Simulation summary

Al0.3125Ga0.6875N/In0.0625Al0.4375Ga0.5N on GaN(0001) by HSE06 + spin-orbit coupling → electron barrier from the first layer into the second layer -0.0217 eV, computed band gap of the first layer 3.80 eV, computed band gap of the second layer 3.83 eV